Computed values

[r²SCAN+rVV10] α-cristobalite SiO2(101) with 4.9 single silanols per nm², gain peak (mostly the antisymmetric deformation of CH3 bonded to C) in the infrared difference spectrum (after less before, reacting groups only, field normal to the surface, 20 cm-1 line width) of the step O-H* + Hf(OiPr)4 → O-Hf(OiPr)3* + iPrOH, 1.6 nm² cell (remark: such values missed their lab check in r2SCAN+rVV10; the product may have lower forms): harmonic vibrational frequency = 1488 cm⁻¹